Calculated properties

At the r2SCAN shifted to the HSE06 gap level, PuPb$_{2}$RbO$_{6}$ [R3, No. 146] shows a calculated blueshift of the absorption onset from the bandgap of 0.21 eV, an energy at which direct absorption first reaches 10 per micrometre of 2.64 eV, a linear absorption coefficient (direct transitions, 589 nm) of 0.00 per μm and an ideal solar cell efficiency for a 0.5 μm thick absorber with direct absorption only of 11.3 %.
At the r2SCAN+rVV10 shifted to the HSE06 gap level, Ag2GeTe3 [Cmc21] shows a calculated blueshift of the absorption onset from the bandgap of 0.04 eV, an energy at which direct absorption first reaches 10 per micrometre of 1.32 eV, a linear absorption coefficient (direct transitions, 589 nm) of 25 per μm and an ideal solar cell efficiency for a 0.5 μm thick absorber with direct absorption only of 22.5 %.
At the r2SCAN+rVV10 shifted to the HSE06 gap level, ZnMgTe$_{2}$ [Cm, No. 8] shows a calculated blueshift of the absorption onset from the bandgap of 0.06 eV, an energy at which direct absorption first reaches 10 per micrometre of 3.50 eV, a linear absorption coefficient (direct transitions, 589 nm) of 0.00 per μm and an ideal solar cell efficiency for a 0.5 μm thick absorber with direct absorption only of 10.5 %.
According to r2SCAN shifted to the HSE06 gap, RhZnLi$_{2}$F$_{8}$ [Cmmm, No. 65] has a calculated blueshift of the absorption onset from the bandgap of 0.04 eV, an energy at which direct absorption first reaches 10 per micrometre of 4.21 eV, a linear absorption coefficient (direct transitions, 589 nm) of 0.00 per μm and an ideal solar cell efficiency for a 0.5 μm thick absorber with direct absorption only of 13.4 %.
According to r2SCAN shifted to the HSE06 gap + SOC, Bi$_{3}$Ag$_{2}$LiS$_{6}$ [C2/m, No. 12] has a calculated blueshift of the absorption onset from the bandgap of 0.58 eV, an energy at which direct absorption first reaches 10 per micrometre of 1.74 eV, a linear absorption coefficient (direct transitions, 589 nm) of 33 per μm and an ideal solar cell efficiency for a 0.5 μm thick absorber with direct absorption only of 15.8 %.
At the r2SCAN shifted to the HSE06 gap level, Sn$_{2}$Hf$_{3}$S$_{8}$ [C2/m, No. 12] shows a calculated blueshift of the absorption onset from the bandgap of 0.51 eV, an energy at which direct absorption first reaches 10 per micrometre of 2.19 eV, a linear absorption coefficient (direct transitions, 589 nm) of 7.6 per μm and an ideal solar cell efficiency for a 0.5 μm thick absorber with direct absorption only of 18.9 %.
According to r2SCAN shifted to the HSE06 gap, ZnMg$_{2}$AsN [P4/mmm, No. 123] has a calculated blueshift of the absorption onset from the bandgap of 0.35 eV, an energy at which direct absorption first reaches 10 per micrometre of 2.38 eV, a linear absorption coefficient (direct transitions, 589 nm) of 8.2 per μm and an ideal solar cell efficiency for a 0.5 μm thick absorber with direct absorption only of 16.9 %.
At the r2SCAN+rVV10 shifted to the HSE06 gap level, C$_{18}$H$_{12}$Cl$_{2}$N$_{2}$O$_{4}$ [P$\bar{1}$, No. 2] shows a calculated blueshift of the absorption onset from the bandgap of 0.22 eV, an energy at which direct absorption first reaches 10 per micrometre of 2.77 eV, a linear absorption coefficient (direct transitions, 589 nm) of 0.00 per μm and an ideal solar cell efficiency for a 0.5 μm thick absorber with direct absorption only of 11.7 %.
According to r2SCAN shifted to the HSE06 gap, Ta2NbO6 [P42/mnm] has a calculated blueshift of the absorption onset from the bandgap of 0.01 eV, an energy at which direct absorption first reaches 10 per micrometre of 1.19 eV, a linear absorption coefficient (direct transitions, 589 nm) of 13 per μm and an ideal solar cell efficiency for a 0.5 μm thick absorber with direct absorption only of 32.3 %.
At the r2SCAN shifted to the HSE06 gap level, AgNa$_{3}$F$_{7}$ [Cm, No. 8] shows a calculated blueshift of the absorption onset from the bandgap of 0.04 eV, an energy at which direct absorption first reaches 10 per micrometre of 1.25 eV, a linear absorption coefficient (direct transitions, 589 nm) of 9.0 per μm and an ideal solar cell efficiency for a 0.5 μm thick absorber with direct absorption only of 27.4 %.
At the r2SCAN+rVV10 shifted to the HSE06 gap level, NpPb$_{2}$Cs$_{2}$S$_{6}$ [C2/m, No. 12] shows a calculated blueshift of the absorption onset from the bandgap of 0.24 eV, an energy at which direct absorption first reaches 10 per micrometre of 1.92 eV, a linear absorption coefficient (direct transitions, 589 nm) of 18 per μm and an ideal solar cell efficiency for a 0.5 μm thick absorber with direct absorption only of 25.4 %.
At the r2SCAN shifted to the HSE06 gap level, NaCoZrSe3 [P21/m] shows a calculated blueshift of the absorption onset from the bandgap of 0.24 eV, an energy at which direct absorption first reaches 10 per micrometre of 1.72 eV, a linear absorption coefficient (direct transitions, 589 nm) of 13 per μm and an ideal solar cell efficiency for a 0.5 μm thick absorber with direct absorption only of 23.4 %.